Ni2GeSi [Pmn21], +0.75% uniaxial strain along [001]
functional: vdW-DF-cx
computed band-gap energy: 0.0 eV

FePtNi<sub>4</sub> [P3m1], +0.5% (0001) biaxial strain
functional: DFT-PBEsol
cell volume per atom: 12 Å3/atom